Simulation summary

Formula	Case	Theory	Remark	Result
In-terminated InP(001) capped with Al2O3	O atom (bonded to 1 Al at 1.77 Å and 2 In at 2.07 to 2.10 Å; 0.3 Å into the InP from the interface) in a stack	r2SCAN ΔSCF on HSE06 geometries	atoms' shifts narrowly missed their lab check; one small model of the interface; includes this model's interface dipole	O 1s core-electron binding energy shift (ΔCEBE), with the a-Al2O3 interior average set to zero -1.31 eV
Pb-doped polar orthorhombic HfO2 (Pca2₁) with Pb on 6.25% of cation sites and charge-compensating vacancies on 3.12% of O sites	zero external stress, one special quasi-random Hf30Pb2O62 cell, domain-wall-free switching with interchange of the spacer and polar layers	r2SCAN meta-GGA	the same calculation in r2SCAN+rVV10 missed its lab check; real films switch at far lower fields	Ec (intrinsic, max. path slope, forward) 12.8 MV/cm; backward-switching intrinsic Ec, from the steepest gradient of the energy–polarization path 5.7 MV/cm